First-principles data

HSE06 gives an O atom (bonded to 2 Ga at 1.94 to 2.12 Å, 1 Zn at 2.05 Å and 1 In at 2.18 Å; 6.6 Å into the amorphous InGaZnO4 from the interface) in a stack of SiO2 on InGaZnO4 (both amorphous) (remark: one small model of the interface) an intrinsic-atomic-orbital (IAO) charge of O (ground state) of -0.89 e.

HSE06 predicts that an O atom (bonded to 1 C at 1.44 Å and 1 Si at 1.63 Å with an angle of 133°; 0.7 Å into the amorphous SiO2 from the interface at the C face (000-1) of 4H-SiC) in a stack of nitrided SiO2 on the 4H-SiC{0001} faces (remark: one small model of the interface) has an intrinsic-atomic-orbital (IAO) charge of O (ground state) of -0.68 e.

HSE06 predicts that an O atom (bonded to 2 Al at 1.71 to 1.76 Å with an angle of 128°; 3.6 Å from the defect's centre; 3.6 Å into the amorphous Al2O3 from the interface) at an O vacancy (charge -2; 4.4 Å into the amorphous Al2O3 from the interface) in a stack of Al2O3 on SiO2 (both amorphous) (remark: one small model of the interface; includes a wider rearrangement of the stack) has an intrinsic-atomic-orbital (IAO) charge of O (ground state) of -0.95 e.

HSE06 gives an O atom (bonded to 1 H at 0.97 Å and 3 Al at 1.91 to 1.98 Å; bonded to the added H; 1.8 Å into the amorphous Al2O3 from the interface) at interstitial H (charge +1; 1.1 Å into the amorphous Al2O3 from the interface) in a stack of Al2O3 on InGaZn4O7 (both amorphous) (remark: one small model of the interface) an intrinsic-atomic-orbital (IAO) charge of O (ground state) of -0.73 e.

HSE06 predicts that an O atom (bonded to 3 Hf at 2.03 to 2.29 Å; 2.2 Å into the amorphous HfO2 from the interface) in a stack of In-terminated InP(001)/HfO2 heterostructure (remark: one small model of the interface) has an intrinsic-atomic-orbital (IAO) charge of O (ground state) of -0.81 e.

HSE06 predicts that an O atom (bonded to 3 Si at 1.77 to 1.96 Å; 2.0 Å from the defect's centre; 1.0 Å into the amorphous SiO2 from the Si/SiO2 interface at the channel's upper face) at a Si dangling bond (backed by three Si, a centre of the Pb family) (charge +1; 0.5 Å into the Si from the Si/SiO2 interface at the channel's upper face) in a stack of Si(110)/SiO2/HfO2 stack (remark: one small model of the interface) has an intrinsic-atomic-orbital (IAO) charge of O (ground state) of -0.82 e.

HSE06 gives an O atom (bonded to 3 Al at 1.73 to 1.94 Å; 2.5 Å from the defect's centre; 5.1 Å into the amorphous Al2O3 from the interface) at an O vacancy (charge +2; 5.1 Å into the amorphous Al2O3 from the interface) in a stack of Al2O3 on InGaZnO4 (both amorphous) (remark: one small model of the interface; includes a wider rearrangement of the stack) an intrinsic-atomic-orbital (IAO) charge of O (ground state) of -0.89 e.

HSE06 gives an O atom (bonded to 4 Hf at 2.07 to 2.31 Å; 5.6 Å into the amorphous HfO2 from the interface) in a stack of HfO2 on SiO2 (both amorphous) (remark: one small model of the interface) an intrinsic-atomic-orbital (IAO) charge of O (ground state) of -0.79 e.